Simulation summary

| crystal | symmetry | case | functional | remark | relative contribution of atomic layer 55 from the top (cobalt) to the ballistic conductance [%] | relative contribution of atomic layer 56 from the top (silicon) to the ballistic conductance [%] |
|---|---|---|---|---|---|---|
| CoSi | P213, No. 198 | freestanding 3.07 nm (100) film, 56 atomic layers, both faces Co/Si-terminated and cut 1.32 Å above the next Co/Si layer, 300 K, current along the less conductive in-plane <100> axis, by projection on atomic spheres | r2SCAN | magnetic here, unlike the bulk, perhaps spuriously; functionals differ widely on its moments | 9.8 | 1.5 |